With harmonic transition-state theory on r2SCAN+rVV10//rev-vdW-DF2, we obtain for the reaction MoH2(Cp)* → MoH2* + (Cp)* on Mo(321) (remark: the same calculation in rev-vdW-DF2 missed its lab check on barriers; the barrier may be far too high, as the path may not begin at the reactant's lowest pose; DFT didn't follow the whole path) a log₁₀ of the forward rate constant k$_f$ (s⁻¹) at 200 °C of -1.7, a log₁₀ of the forward rate constant k$_f$ (s⁻¹) at 300 °C of 1.2, a log₁₀ of the forward rate constant k$_f$ (s⁻¹) at 400 °C of 3.1 and a log10 of the reverse rate constant in s⁻¹ at 300 °C, per site at unit coverages of -0.6.

Calculations on the elementary step cyclo[C(C(C)(CH$_3$))CCC(CH)CHCH]* -> cyclo[C(C(C)(CH$_3$))CCC(C)CHCH]* + H* on the Ru(0001) surface with harmonic transition-state theory on r2SCAN+rVV10//rev-vdW-DF2 (remark: the same calculation in rev-vdW-DF2 missed its lab check on barriers) yield a log₁₀ of the forward rate constant k$_f$ (s⁻¹) at 200 °C of 8.8, a log₁₀ of the forward rate constant k$_f$ (s⁻¹) at 300 °C of 9.7, a log₁₀ of the forward rate constant k$_f$ (s⁻¹) at 400 °C of 10.2 and a log10 of the reverse rate constant in s⁻¹ at 300 °C, per site at unit coverages of 7.6.